Computed values

Compound  Symmetry  Case  Method  Remark  Result
NiAuAg2  R3m  -  HSEsol  doubtful  volume per atom 15.6 Å^3/atom
LiAlSe2  P-3m1  -  RPA@r2SCAN  -  ΔH_f -1.25 eV atom⁻¹
Hf2VAu  P4/mmm  on the lattice of Ti2VAu  r²SCAN  -  phonon-induced electrical resistivity parallel to the basal plane at 300 K 21.37 micro-ohm cm; phonon-induced electrical resistivity in the c direction at 300 K 26.27 micro-ohm cm; electron-phonon coupling constant λ 0.604; electron mean free path (EMFP) at 300 K 3.856 nm
LaAuIn5  P4/mmm  -  PBEsol  -  density of states N(E) averaged over approximately E_F ± 0.2 eV 0.434 states/eV per atom; Voigt–Reuss–Hill shear modulus 26.13 GPa; E_VRH 69.10 GPa; C11 109.1 GPa; C12 32.06 GPa; C13 50.50 GPa